DFT results

compound; system; theory; remark; result
6-cation-layer unsupported (010) slab of polar Pmn2_1 HfO2; indices in the a, b, c = 3.4, 5.1, 3.8 Å setting, adsorbate-free; HSE06 on r2SCAN+rVV10 geometries; "not checked against measurements; the k-mesh can miss a band edge"; "ionisation energy (mean of both faces) 8.99 eV; electron affinity (mean of both faces) 3.15 eV; calculated band gap (counting any surface states) 5.84 eV"
freestanding (110)-oriented ZrO2 thin film 8 cation layers thick, cut from the ferroelectric orthorhombic Pca2_1 phase; P ∥ c, 1 H2O(ads) per face, 37 Å² cell; r2SCAN+rVV10; "not checked against measurements; sensitive to the arrangement of H; the k-mesh can miss a band edge"; "ionisation energy (mean of both faces) 6.30 eV; electron affinity (mean of both faces) 1.94 eV; calculated band gap (counting any surface states) 4.36 eV"
freestanding Hf0.5Zr0.5O2 membrane with (011) faces and 7 cation layers, derived from the antipolar orthorhombic Pbca polymorph; pristine surface, alternating planes of hafnium and zirconium, indexed using lattice parameters 10.0, 5.2 and 5.1 Å; one-shot HSE06 on r2SCAN+rVV10 orbitals and geometries; "not checked against measurements; the k-mesh can miss a band edge"; "ionisation energy (face with the higher vacuum level) 7.43 eV; ionisation energy (face with the lower vacuum level) 7.40 eV; electron affinity (face with the higher vacuum level) 1.96 eV; electron affinity (face with the lower vacuum level) 1.92 eV; calculated band gap (counting any surface states) 5.48 eV"